DFT-r2SCAN predicts that Sc2ZrAuCu2Al3 in Amm2 has a V/N of 17 Å3/atom.

r2SCAN+SOC predicts that Au4In7Sb in No. 215 has a V/N of 24 Å3/atom.

DFT-PBEsol gives In2Ga2As3Sb in P3m1 (-0.5% biaxial strain in the (0001) plane) a V/N of 27 Å3/atom.

HSE12 gives Fe3Rh in Pm-3m (remark: not the ground state) a V/N of 13 Å3/atom.